Simulation summary

Q: What does r²SCAN give for B2 CoAl?
A: The mean density of states in a window of roughly ±0.4 eV centred on E_F is 0.455 states/eV per atom.